Calculated properties

compound & space group & expt. & theory & remark & result \\
\hline
tetragonal BaMgCuAs$_{2}$ & I-4m2 & - & r2SCAN & - & mean atomic volume 23.1 Å3/atom \\
C17H21N & P-1 & - & r2SCAN+rVV10 & - & energy above hull (E$_{hull}$) 132 meV atom⁻¹; cohesive energy per atom 4.80 eV per atom; density ρ 1.25 g/cc \\
orthorhombic Ta$_{6}$NbIr & Cmmm & - & r2SCAN & metallic, and in good metals electrons carry most of the heat & ratio of bulk modulus to shear modulus 3.82; P-wave velocity V$_{P}$ 4.24 km/s; v$_{t}$ 1.87 km/s; mean acoustic wave velocity 2.11 km/s; Debye temp. 243 K; theoretical minimum κ$_{L}$ 0.66 W m-1 K-1 \\
tetragonal MnRh$_{2}$O$_{6}$ & P4$_{2}$/mnm & - & r2SCAN+U & - & E$_{form}$ -1.29 eV per atom \\
orthorhombic Y$_{3}$Au$_{2}$In$_{2}$ & Cmmm & - & r2SCAN & - & average QTAIM atomic volume of Y 17.3 Å³; average QTAIM atomic volume of Au 26.1 Å³; average QTAIM atomic volume of In 33.2 Å³ \\
rhombohedral Li$_{2}$CrPoO$_{6}$ & R3 & - & r2SCAN & - & valence-band hole effective mass within the ab plane 4.8 m0; hole eff. mass (c direction) 4.4 m0 \\
SnPO4 & P21/c & - & r2SCAN & - & calculated min. direct gap 4.12 eV; calculated SOC-corrected band gap 4.00 eV \\
scandium gold nitride (Sc3AuN) & R-3c, rhombohedral & - & r2SCAN & - & average QTAIM atomic volume of Sc 11.0 Å³; average QTAIM atomic volume of Au 36.6 Å³; average QTAIM atomic volume of N 14.4 Å³ \\
Na2MnSc2S6 & C2/m & - & r2SCAN & - & conduction-band effective mass 2.40 m0 \\
monoclinic Eu$_{2}$MgReO$_{6}$ & P2$_{1}$/c & - & r2SCAN & - & Eu 5d PDOS per atom integrated over occupied states 1.0; DOS-weighted average of E − E$_{F}$ over occupied Eu 5d states -5.11 eV; Eu 4f PDOS per atom integrated over occupied states 6.6; DOS-weighted average of E − E$_{F}$ over occupied Eu 4f states -0.53 eV; Re 5d PDOS per atom integrated over occupied states 4.3; DOS-weighted average of E − E$_{F}$ over occupied Re 5d states -5.31 eV \\
orthorhombic As$_{2}$O$_{5}$ & P2$_{1}$2$_{1}$2$_{1}$ & bulk modulus 78.1 GPa & r2SCAN & - & bulk modulus B 97 GPa \\
Pt12Ga3Sb & P4/mmm & - & r2SCAN & - & E$_{form}$ -0.40 eV per atom \\
tetragonal Cu$_{2}$CrSe$_{4}$ & P-42m & - & r2SCAN+rVV10 & - & second-order elastic constant C$_{11}$ 91.8 GPa; second-order elastic constant C$_{12}$ 17.7 GPa; second-order elastic constant C$_{13}$ 10.6 GPa; second-order elastic constant C$_{33}$ 35.0 GPa; second-order elastic constant C$_{44}$ 8.1 GPa; second-order elastic constant C$_{66}$ 17.4 GPa \\
SmCoIn5 & P4/mmm & - & r2SCAN & - & mean atomic volume 22.3 Å3/atom \\
NiCuAl & Cmcm & - & r2SCAN & - & average QTAIM charge of Ni -1.41 e; average QTAIM charge of Cu -0.44 e; average QTAIM charge of Al 1.85 e \\
monoclinic SrMgGa & C2/m & - & r2SCAN & - & unscreened intraband plasma energy 3.62 eV; minimum unscreened ħω_p over polarizations 2.62 eV; lowest-energy plasmon 10.79 eV; plasmonic quality factor −ε$_{1}$/ε$_{2}$ at 633 nm 0.33; total solar absorptance of an opaque surface 42 %; visible light transmittance of a 10 nm film 29 % \\